First-principles data

[HISS] carbon interstitial (C_i) in the vicinity of the SiO₂–4H-SiC(112̄0) interface, 0.8 Å into the amorphous SiO2 from interface 1, bonded to 1 C + 1 O at charge +2, bonded to 1 C + 1 O + 1 Si at charge 0 (remark: one site in one model; shallow levels aren't counted): thermodynamically stable charge state with EF at the 4H-SiC valence band maximum = 2 e, q(EF = EC), 4H-SiC = 0.00 e
[r2SCAN+rVV10] pristine Mo(110), C atom (in C10H14CuO4; bonded to H and 2 C, and to Mo of the surface) of the adsorbed product of the step Cu(acac)2 → Cu(acac)* + acac*, surface coverage 0.89 nm⁻² (remark: the product may have lower forms): length of the C–H bond = 1.08 Å, minimum C–C bond length = 1.42 Å, maximum bond distance r_max(C–C) = 1.46 Å, d(C–Mo_surf) = 2.26 Å, Δz above the uppermost heavy atom of the adsorbate-free surface = 2.3 Å